{"compound": "α-quartz SiO2", "space_group": "P3221", "system": "Li in an interstitial position next to Zr on the Si site (Li_{i}–Zr_{Si}), charge 0, spin 1/2, about C2 symmetry", "method": "PBEsol on HSE06 geometries", "total spin population on the Li atoms [electrons]": 0.01, "total spin population on the O atoms [electrons]": 0.36, "total spin population on the Si atoms [electrons]": 0.04, "total spin population on the Zr atoms [electrons]": 0.59}
{"compound": "amorphous form of Ga2O3", "system": "O atom (bonded to 3 Ga; 2.59 Å from the defect) at an O vacancy holding one H (charge +1; as H on metal; the missing O was bonded to 3 Ga; nearest metals Ga at 1.8 Å, Ga at 2.2 Å, Ga at 2.3 Å, Ga at 3.1 Å and Ga at 3.6 Å)", "method": "r²SCAN", "remark": "such values missed their lab check; a learned potential made the glass", "¹⁷O QCC (C_Q) [MHz]": 6.34, "quadrupole asymmetry parameter η": 0.64}
{"compound": "uncovered Ta(110) surface", "system": "reaction WCl4* → WCl3* + Cl* (further dissociation; following WCl5 → WCl4* + Cl*; the grafted W is bonded to four Ta of the surface), 1.23 nm² cell", "method": "r2SCAN+rVV10", "remark": "not checked against measurements; the starting surface has a lower form", "reaction energy into the product at the optimal site identified [eV]": -0.60}
{"compound": "C", "space_group": "Fd-3m", "system": "O on C's site next to O on C's site, charge +1, spin 1/2, about Cs symmetry, nucleus: C with 4 C at 1.53 to 1.55 Å, 2.34 Å from the atom with the most spin", "method": "HSE", "¹³C isotropic hyperfine parameter a_iso [MHz]": 30.9, "anisotropic ¹³C HFC A_aniso (A∥ = A_iso + 2A_aniso) [MHz]": 3.29, "integrated spin magnetization in the atom's Voronoi volume [electrons]": 0.028, "integrated s spin density inside the atomic PAW sphere [electrons]": 0.004, "atomic p spin population ρ_p (PAW sphere) [electrons]": 0.015}